Computed values

Cs_Rb in Rb₂NaHgF₆ (I4/m, tetragonal) (25% Cs doping) was studied in DFT (LDA) (remark: doubtful: the average over energy may be far from the value at the Fermi level itself, and can even change the other way), where its density of states within about 0.4 eV of the Fermi level equals 0.501 states/eV per atom. A neutral C vacancy (site 3 of 3) in Hf7TiC8 (C2/m) (32-atom cell) was studied in DFT-r2SCAN, where its density of states within about 0.4 eV of the Fermi level equals 0.154 states/eV per atom. Zn substituting for V in B2 VRu (Pm-3m) (1 in 16) was studied in r2SCAN-L, where its density of states within about 0.4 eV of the Fermi level equals 1.351 states/eV per atom. Within DFT-PBEsol, Pb_Ga in VNiGa (P6̄m2, hexagonal) (1 out of 12) is found to have a density of states within about 0.4 eV of the Fermi level of 1.035 states/eV per atom. Within rev-vdW-DF2, a neutral Ge vacancy (5-fold site) in La2Zn4SnGe3 (P-4m2) (30-atom cell) is found to have a density of states within about 0.4 eV of the Fermi level of 0.327 states/eV per atom. Within r2SCAN+SOC, Ca substituting for Sr (site 1 of 2) in SrAuP (P-6m2) (1 in 12) is found to have a density of states within about 0.4 eV of the Fermi level of 0.166 states/eV per atom. Pd_Cu in NbRh₂Cu (P4/mmm, tetragonal) (1 out of 8) was studied in DFT-HSE06, where its density of states within about 0.4 eV of the Fermi level equals 0.170 states/eV per atom. Within rev-vdW-DF2, Ba_Sr (next to 16 In) in Sr₂AuIn₇ (Cmm2, orthorhombic) (1 out of 6) is found to have a density of states within about 0.4 eV of the Fermi level of 0.319 states/eV per atom. Within HSE12s, Ni₆CoPt (P6̄m2, hexagonal) (remark: doubtful: the cell isn't fully relaxed) is found to have a density of states within about 0.4 eV of the Fermi level of 0.412 states/eV per atom, a spin polarisation near the Fermi level of -40.51 %, a largest spin moment on one atom of 2.076 μB and an energy of mixing from Ni3Pt and Ni3Co in the P63/mmc structure of -7.971 meV/atom. Within DFT-HSE06, Zr_Ti in L12 TiAl₃ (Pm3̄m, cubic) (1 out of 8) is found to have a density of states within about 0.4 eV of the Fermi level of 0.433 states/eV per atom. Mg_W in WRh₃ (P6₃/mmc, hexagonal) (1 out of 6) was studied in vdW-DF2, where its density of states within about 0.4 eV of the Fermi level equals 0.740 states/eV per atom. Li_Ag in Mg₃Ag₂Ga₉ (Immm, orthorhombic) (16.7% Li doping) was studied in DFT-PBEsol, where its density of states within about 0.4 eV of the Fermi level equals 0.311 states/eV per atom. Within HISS, Fe13Si3 (Pm-3m) is found to have a density of states within about 0.4 eV of the Fermi level of 0.256 states/eV per atom, a spin polarisation near the Fermi level of -13.71 % and a largest spin moment on one atom of 3.203 μB. Within DFT-HSE06, Cr_Mo in Ti₂WMoTe₈ (Pmm2, orthorhombic) (1 out of 4) is found to have a density of states within about 0.4 eV of the Fermi level of 0.296 states/eV per atom, a spin polarisation near the Fermi level of 10.99 %, a net spin moment of the cell of 3.633 μB and a largest spin moment on one atom of 3.395 μB. A neutral Co vacancy in Co2AgCu (I4/mmm) (36-atom cell) was studied in BEEF-vdW, where its density of states within about 0.4 eV of the Fermi level equals 1.056 states/eV per atom, its spin polarisation near the Fermi level equals -72.61 %, its net spin moment of the cell equals 28.93 μB and its largest spin moment on one atom equals 1.776 μB. O_N in Sr₂RhPtN (P4/mmm, tetragonal) (25% O doping) was studied in vdW-DF3-opt1, where its density of states within about 0.4 eV of the Fermi level equals 0.364 states/eV per atom.